DFT results

compound	symmetry	system	theory	remark	ideal hydrostatic tensile strength (first peak of the true stress) [GPa]	engineering mean linear strain at the peak stress [%]
cubic Al3Sc	Pm-3m	L1_2 structure, under hydrostatic tension	PBEsol	not checked against measurements; in r2SCAN an instability sets in before the peak	15.2	16
cubic CoAl	Pm-3m	under hydrostatic tension	PBEsol	not checked against measurements	32.5	16